Calculated properties

MoSTe (space group R3m, rhombohedral), two-dimensional (2D) nanosheet, 1 ML | DFT-LDA | energy of formation: -0.60 eV per atom
SnSi2Ge3 (space group I-4m2, tetragonal), (100) surface, 8.2 Å film with H-terminated surfaces | SevenNet-0 (machine-learned potential) | surface energy relative to the bulk and H2 molecules: 0.123 J/m²
Mg2Pt3O8 (space group R-3m, rhombohedral), (0001) surface, 14.5 Å slab | DFT (PBEsol) | surface energy: 0.70 J/m²
InAl2P2As (space group P3m1, trigonal), Se(P) defect (next to 3 Al and 1 In), 12.5% Se-doped | DFT (PBEsol) | lattice constant a: 4.039 Å | lattice constant c: 9.824 Å | mean distance from the doped site to its 4 nearest neighbours: 2.624 Å | change in volume per atom: 1.231 %
TaSiC2 (space group P63mc, hexagonal) | LAK | density of states within about 0.4 eV of the Fermi level: 0.300 states/eV per atom
InAlPSb (space group R3m, rhombohedral), (11-20) surface, 6.3 Å slab | DFT (PBEsol) | electron affinity: 4.89 eV
Al5P2As3 (space group R3m) | PBE0 | theoretical widest gap near the Fermi level: 2.970 eV | theoretical gap between filled and empty levels: 2.970 eV
hexagonal CdTe, H(i)^× defect, Te-rich environment, 36 atoms per supercell | MACE-MPA-0 (machine-learned potential) | defect formation energy: 1.25 eV
anhydrite (CaSO4), (100) surface, 3.5 Å slab | DFT-LDA | surface energy: 0.51 J/m²
YN, (001) film, about 7 Å thick, with In for the outermost Y | DFT-LDA (remark: doubtful) | density of states within about 0.2 eV of the Fermi level: 0.316 states/eV per atom
Bi2Te2S (space group R-3m), sheet, 2 layers | PBE+D3(BJ) | mean distance to the nearest neighbour: 3.009 Å | height between the outermost atoms: 16.89 Å | mean spacing of the layers: 9.847 Å
GeSiC (space group P3m1, trigonal), V(Si)^× defect (3-fold site), calculated in a cell of 24 atoms | r2SCAN meta-GGA | density of states within about 0.4 eV of the Fermi level: 0.133 states/eV per atom
rock-salt ZnO, (001) surface, 8.5 Å slab | DFT (PBE) | electron affinity: 4.31 eV [expt.: ZnO (P63mc): electron affinity 4.3 eV]
ordered GaP0.5As0.5 (space group C2/m, monoclinic), (001) surface, 6.7 Å slab | PET-OMat-S+D3(BJ) (machine-learned potential) | surface energy: 0.80 J/m²
LuSH (space group P4/nmm, tetragonal), V(S)^× defect, 24-atom simulation cell, with respect to the elemental phases | r²SCAN+D3(BJ) | defect formation energy: 4.47 eV
Y6O8Cl (space group P1, triclinic), pair in the far arrangement | DFT (PBE) | shortest distance between the two Cl atoms: 4.881 Å
hexagonal diamond Si, (11-20) surface, 11.4 Å film with H-terminated surfaces | PW91 | electron affinity: 3.55 eV
LaAu (space group Cmcm, orthorhombic), (010) surface, 11.4 Å slab | DFT (PBEsol) | mean distance to the nearest neighbour: 3.086 Å | distance between the film's outermost nuclei: 8.694 Å | shortest distance between two atoms: 3.028 Å
Ba3Ti2SnO9 (space group Cmmm, orthorhombic) | r2SCAN meta-GGA (remark: doubtful: it includes the strain energy of another functional's geometry) | energy of formation: -3.10 eV per atom
Co4Pt2Ni (space group C2/m, monoclinic), (100) surface, 4.2 Å slab | optB88-vdW (remark: doubtful: it includes the strain energy of another functional's geometry) | surface energy: 2.43 J/m²
epsilon-Cu3Sn (space group Pmmn), (100) surface, 8.5 Å film | DFT-LDA | work function: 4.78 eV
CoNiSi2 (space group Pmc21, orthorhombic), (110) surface, 8.2 Å slab | r2SCAN meta-GGA | work function: 4.52 eV
CuScAsCl (space group R3m, rhombohedral), two-dimensional (2D) nanosheet, layer count 3 | r2SCAN meta-GGA (remark: doubtful) | work function: 3.62 eV
ordered Ga0.5Al0.5P (space group R3m, rhombohedral), Ga(P)^× defect (next to 3 Al and 1 Ga), 28-atom simulation cell, with respect to the elemental phases | PET-OMat-S+D3(BJ) (machine-learned potential) | defect formation energy: 3.39 eV